At the r²SCAN level, MnB (I4₁/amd) shows a volume dependence of the magnetic moment, ∂ln m/∂ln V of 1.17 and a bulk modulus of 245 GPa. At the r²SCAN level, Ga₃Tb₅ (I4/mcm) (remark: 4f moments left out) shows a volume dependence of the magnetic moment, ∂ln m/∂ln V of 2.87 and a bulk modulus of 59.1 GPa. At the r²SCAN level, Ca₅Si₃F (I4/mcm) shows a volume dependence of the magnetic moment, ∂ln m/∂ln V of 0.29 and a bulk modulus of 49.1 GPa. At the r²SCAN level, Ga₄NiCo₂Y (R3̄m) shows a volume dependence of the magnetic moment, ∂ln m/∂ln V of 1.73 and a bulk modulus of 108 GPa.